r2SCAN run on orthorhombic ZnGeAsP (I212121) finished: bulk over shear modulus = 1.56, longitudinal sound speed = 5.46 km/s, transverse sound speed = 3.21 km/s, mean sound speed = 3.56 km/s, Debye temperature = 383 K, minimum lattice thermal conductivity = 0.86 W/(m K)
r2SCAN run on orthorhombic MgZrZnIn (Pmmm) (remark: metallic, and in good metals electrons carry most of the heat) finished: bulk over shear modulus = 1.45, longitudinal sound speed = 5.07 km/s, transverse sound speed = 3.03 km/s, mean sound speed = 3.36 km/s, Debye temperature = 371 K, minimum lattice thermal conductivity = 0.85 W/(m K)